Crystal & Theory & Remark & Result \\
\hline
t-elemental selenium & HSE06 + spin-orbit coupling & - & carrier concentration n = p in the undoped material at 900 K 8.5e+15 cm^-3 \\
Si (elemental silicon) & r²SCAN + spin-orbit coupling & The undoped crystal's own electrons and holes change the coefficient by 10 μV/K or more up to 10¹⁹ per cm³ at 900 K, and the second set's often at heavier doping and lower temperature too. Those values hang on the gap, and on giving electrons and holes the same relaxation time. r2SCAN usually makes a gap too narrow. HSE06 gives these bands a gap of 1.13 eV & carrier concentration n = p in the undoped material at 600 K 5.3e+16 cm^-3; carrier concentration n = p in the undoped material at 900 K 1.2e+18 cm^-3 \\